## CdZnCl4 in C2/m, sheet, 2 layers
HSE06@PBE results
ionization potential: 8.77 eV

## TaNbC2 in P4/mmm, (110) surface, 4.4 Å film
PBEsol results
E_vac − E_F: 3.43 eV

## ZnTiO2Cl2, S substituting for Cl (next to 2 Ti) in a sheet, 1 in 8
PBE results
remark: doubtful
CBM depth below vacuum: 6.74 eV

## Ni1 Pt1 Zr2 in Amm2, (010)-oriented surface, 5.1 Å film
PBEsol results
mean NN distance: 2.637 Å
height difference between the highest and lowest nuclei in the film: 3.465 Å
shortest interatomic distance: 2.609 Å

## HfTiN2 in P4/mmm, C substituting for N (next to 2 Hf and 4 Ti), 1 in 16
SevenNet-0 (machine-learned potential) results
energy of substitution: 1.22 eV

## ordered Sb2S1.5Se0.5Te in Pm, two-dimensional (2D) nanosheet, 1 layer
LDA results
remark: doubtful
CBM depth below vacuum: 4.72 eV

## ordered PtGe0.5Si0.5 in Pmma
r2SCAN results
ΔH_f: -0.48 eV atom⁻¹

## hexagonal GaTe in P63/mmc, sheet, 2 layers
LDA results
CBM depth below vacuum: 4.31 eV